Simulation summary

## one Xe atom on free-standing graphene with a six-atom hole (one ring), in its physisorption well
RPBE-D3(0) on r2SCAN+rVV10 geometries results
largest opposing on-site moment, absolute value inside the PAW augmentation sphere: 0.53 μ_B
maximum local moment magnitude, PAW-sphere integrated: 0.53 μ_B

## one Ar atom on free-standing monolayer 1H-WSe<sub>2</sub> with a double Se vacancy spanning both faces at minimum separation, at the saddle point for passage through the sheet
HSE06-D3(BJ) on r2SCAN+rVV10 geometries results
remark: bonds of the sheet break open; new bonds form within the sheet
largest opposing on-site moment, absolute value inside the PAW augmentation sphere: 0.56 μ_B
maximum local moment magnitude, PAW-sphere integrated: 0.57 μ_B
calculated occupied–unoccupied gap at the Brillouin-zone centre (79-atom periodic sheet): 0.96 eV

## one N atom on free-standing monolayer h-BN with a divacancy, at its landing spot on the sheet
r2SCAN+rVV10 results
remark: bonds of the sheet break open
largest opposing on-site moment, absolute value inside the PAW augmentation sphere: 0.54 μ_B
maximum local moment magnitude, PAW-sphere integrated: 0.61 μ_B